{"compound": "individual ruthenium atom adsorbed on Cu(111) with 1/4 ML of ruthenium embedded in the first atomic layer", "method": "DFT-PBEsol", "remark": "the same calculation in r2SCAN+rVV10 missed its lab check on metal adatoms; the adatom is metastable, as it's lower once it enters or rearranges the surface; functionals disagree on its spin; the added element's arrangement is assumed", "ΔE_ads from the free atom (negative = exothermic) [eV]": -5.104}